Computed values

PBEsol run on TiPtPd2Si4 in Pm, -2% uniaxial strain along [010] finished: volume per atom = 14.8 A^3/atom
rev-vdW-DF2 run on TaWTe4 in P-6m2, biaxially strained by -2% in the (0001) plane finished: volume per atom = 25.4 A^3/atom